DFT results

LaPbSbO6 (space group P312) / mTASK / calculated electronic band gap 3.51 eV
Al2CO (space group P-4m2, no. 115) / B3LYP / calculated electronic band gap 2.57 eV
LiHS (space group Ama2, no. 40), in the LiHSe lattice / PBE0 / calculated electronic band gap 5.31 eV
NaCl-type RaS / HSE06 / calculated electronic band gap 3.36 eV